DFT results

compound	symmetry	method	result
Mn5V4O12	C2/c	r2SCAN+U	distance between the nearest manganese and oxygen atoms 1.94 Å; distance between the nearest vanadium and oxygen atoms 1.98 Å
As2Po	No. 164	r2SCAN+rVV10	shortest As–As bond length 2.60 Å; distance between the nearest arsenic and polonium atoms 2.87 Å
NbVCTe2	No. 156	r2SCAN+rVV10	distance between the nearest vanadium and carbon atoms 2.15 Å; distance between the nearest niobium and carbon atoms 2.24 Å; distance between the nearest vanadium and tellurium atoms 2.71 Å; distance between the nearest niobium and tellurium atoms 2.82 Å
Cu6TiGeSe8	No. 216	DFT (r2SCAN)	distance between the nearest copper and selenium atoms 2.39 Å; distance between the nearest titanium and selenium atoms 2.41 Å; distance between the nearest germanium and selenium atoms 2.42 Å
LiCu6Al	P-6m2	DFT (r2SCAN)	shortest Cu–Cu bond length 2.53 Å; distance between the nearest copper and aluminum atoms 2.55 Å; distance between the nearest lithium and copper atoms 2.55 Å
Sc4Rh2CuGa	R-3m	DFT (r2SCAN)	distance between the nearest scandium and copper atoms 2.76 Å; distance between the nearest scandium and rhodium atoms 2.78 Å; distance between the nearest scandium and gallium atoms 2.84 Å
Ti2Ru5GaB2	No. 127	DFT (r2SCAN)	distance between the nearest ruthenium and boron atoms 2.15 Å; distance between the nearest ruthenium and gallium atoms 2.54 Å; distance between the nearest titanium and boron atoms 2.58 Å
KCeBr4	No. 12	r2SCAN+rVV10	distance between the nearest cerium and bromine atoms 2.86 Å; distance between the nearest potassium and bromine atoms 3.26 Å
Ag5AtF4	C2/m	DFT (r2SCAN)	distance between the nearest silver and fluorine atoms 2.19 Å; distance between the nearest silver and astatine atoms 2.97 Å
Ba2BiTe4	No. 12	r2SCAN+rVV10	distance between the nearest bismuth and tellurium atoms 3.12 Å; distance between the nearest barium and tellurium atoms 3.53 Å
Zr3Ti13	Amm2	DFT (r2SCAN)	shortest Ti–Ti bond length 2.81 Å; distance between the nearest zirconium and titanium atoms 2.89 Å; shortest Zr–Zr bond length 2.95 Å
Au2Sn3	No. 194	DFT (r2SCAN)	distance between the nearest gold and tin atoms 2.81 Å
CaCoPdGe2	No. 119	DFT (r2SCAN)	distance between the nearest cobalt and germanium atoms 2.43 Å; distance between the nearest palladium and germanium atoms 2.43 Å; distance between the nearest calcium and germanium atoms 3.21 Å
Li3MnNp3Se8	No. 166	DFT (r2SCAN)	distance between the nearest manganese and selenium atoms 2.68 Å; distance between the nearest lithium and selenium atoms 2.82 Å; distance between the nearest neptunium and selenium atoms 2.88 Å
HfZnGa2	No. 123	DFT (r2SCAN)	distance between the nearest hafnium and gallium atoms 2.83 Å; distance between the nearest zinc and gallium atoms 2.83 Å
Ca8Pt2Au3	No. 65	DFT (r2SCAN)	distance between the nearest calcium and platinum atoms 3.03 Å; distance between the nearest calcium and gold atoms 3.08 Å
Cr4GeTe8	No. 216	r2SCAN+rVV10	distance between the nearest chromium and tellurium atoms 2.68 Å; distance between the nearest germanium and tellurium atoms 2.68 Å
YCuSbO	No. 129	DFT (r2SCAN)	distance between the nearest yttrium and oxygen atoms 2.23 Å; distance between the nearest copper and antimony atoms 2.62 Å
Zr2PdCu	No. 38	DFT (r2SCAN)	distance between the nearest palladium and copper atoms 2.69 Å; distance between the nearest zirconium and copper atoms 2.78 Å; distance between the nearest zirconium and palladium atoms 2.79 Å
Ba3PtGa2	No. 15	DFT (r2SCAN)	shortest Ga–Ga bond length 2.50 Å; distance between the nearest platinum and gallium atoms 2.53 Å; distance between the nearest barium and platinum atoms 3.18 Å
NaCuI2Br6	No. 2	r2SCAN+rVV10	distance between the nearest copper and bromine atoms 2.32 Å; distance between the nearest iodine and bromine atoms 2.64 Å; distance between the nearest sodium and bromine atoms 2.88 Å
UNiB4	No. 139	DFT (r2SCAN)	shortest B–B bond length 1.67 Å; distance between the nearest nickel and boron atoms 2.08 Å; distance between the nearest uranium and boron atoms 2.75 Å
Sc5Al3C4	No. 127	DFT (r2SCAN)	distance between the nearest aluminum and carbon atoms 2.01 Å; distance between the nearest scandium and carbon atoms 2.27 Å; distance between the nearest scandium and aluminum atoms 2.95 Å
strontium tellurite	No. 148	r2SCAN+rVV10	distance between the nearest tellurium and oxygen atoms 1.88 Å; distance between the nearest strontium and oxygen atoms 2.48 Å